formula; symmetry; functional; result
LiMg₄Au₃Al₄O₁₂; C2/m, No. 12; r²SCAN+rVV10; "ρ 6.93 g/cm³; signed distance to the hull of all other phases (positive above) 58 meV per atom; cohesive energy 5.43 eV atom⁻¹"
ZrGe₂O₆; P4₂/mnm, No. 136; DFT-r2SCAN; "ρ 5.85 g/cm³; signed distance to the hull of all other phases (positive above) 124 meV per atom; cohesive energy 5.74 eV atom⁻¹"
LiSr₃CeMgCd₄As₇; R3m, No. 160; DFT-PBEsol; "ρ 5.58 g/cm³; signed distance to the hull of all other phases (positive above) 12 meV per atom"
CsSbTe₂Se₂; P1̄, No. 2; r²SCAN+rVV10; "ρ 5.02 g/cm³; signed distance to the hull of all other phases (positive above) 57 meV per atom; cohesive energy 2.82 eV atom⁻¹"
SrAl₂O₄; C2, No. 5; r²SCAN+rVV10; "ρ 3.58 g/cm³; signed distance to the hull of all other phases (positive above) 15 meV per atom; cohesive energy 6.31 eV atom⁻¹"
ordered Sr₀.₂₅Ca₀.₇₅Te; Pm3̄m, No. 221; DFT-r2SCAN; "ρ 4.40 g/cm³; signed distance to the hull of all other phases (positive above) 17 meV per atom; cohesive energy 4.08 eV atom⁻¹"
Hf3C2N; Immm; DFT-r2SCAN; "ρ 13.01 g/cm³; signed distance to the hull of all other phases (positive above) -7 meV per atom; cohesive energy 7.95 eV atom⁻¹; total density of states (TDOS) at E_F 0.17 per eV per atom"
Cd₃Ga₂As₂Se₂S; Pmn2₁, No. 31; DFT-r2SCAN; "ρ 5.31 g/cm³; signed distance to the hull of all other phases (positive above) 24 meV per atom; cohesive energy 2.89 eV atom⁻¹"
K₅Au(CN)₄; R3m, No. 160; r²SCAN+rVV10; "ρ 2.43 g/cm³; signed distance to the hull of all other phases (positive above) 163 meV per atom; cohesive energy 4.51 eV atom⁻¹"
Hf₄Ru₇As₆; Amm2, No. 38; DFT-r2SCAN; "ρ 11.23 g/cm³; signed distance to the hull of all other phases (positive above) 59 meV per atom; cohesive energy 5.76 eV atom⁻¹; total density of states (TDOS) at E_F 0.42 per eV per atom"
Sn₂₃O₄₄; P2/m, No. 10; DFT-r2SCAN; "ρ 6.71 g/cm³; signed distance to the hull of all other phases (positive above) 9 meV per atom; cohesive energy 4.82 eV atom⁻¹"
FeCo₂Ni; P4/mmm, No. 123; DFT-r2SCAN; "ρ 8.83 g/cm³; signed distance to the hull of all other phases (positive above) 67 meV per atom; cohesive energy 4.73 eV atom⁻¹; total density of states (TDOS) at E_F 0.71 per eV per atom"